Calculated properties

When the (110) surface of Ti2CN (P4/mmm) (4.2 Å film) is calculated with DFT-PBEsol, the surface energy per unit area is 1.80 J m-2. We ran DFT-r2SCAN on the (100) facet of CuBiOTe (P4/nmm) (d_slab = 6.0 Å) (remark: doubtful: it includes the strain energy of another functional's geometry) and found that its surface energy per unit area is 0.45 J m-2. When the (010) facet of cotunnite-type lead difluoride (d_slab = 5.8 Å) is calculated with PET-OMAD-S (machine-learned potential), the surface energy per unit area is 0.36 J m-2. When the (100) facet of ordered GaSe0.5S0.5 (Pmn2_1) (d_slab = 9.3 Å) is calculated with PET-OMat-S (machine-learned potential), the surface energy per unit area is 0.46 J m-2.